First-principles data

formula & space group & method & lowest q = 0 optical phonon frequency ν_opt (minus sign if imaginary) [1/cm] \\
\hline
PdNiGeSi & Pmc21, No. 26 & SevenNet-0 (machine-learned potential) & 75.33 \\
ZrMoN2 & P-6m2, No. 187 & DFT (PBEsol) & 134.4 \\
VNbO4 & P-421m & DFT (PBE) & 79.16 \\
tetratantalum hafnium pentacarbide & C2/m, No. 12 & PET-OMAD-S (machine-learned potential) & 92.84 \\
RbLaF4 & R-3m, No. 166 & PBEsol+D3(BJ) & 64.32 \\
CrTaO4 & Cmmm & DFT (PBEsol) & 90.23 \\
NaLiGa8 & C2/m, No. 12 & PET-OMat-S (machine-learned potential) & 37.66 \\
FeNiSi2 & P21, No. 4 & DFT (PBE) & 164.3 \\